Simulation summary

Task: estimate the PET-OMAD-S (machine-learned potential) result for BaSrMg2 [P4/mmm].
Answer: speed of sound (shear waves, polycrystal) 1.847 km s⁻¹ and Θ_D (elastic) 183.2 K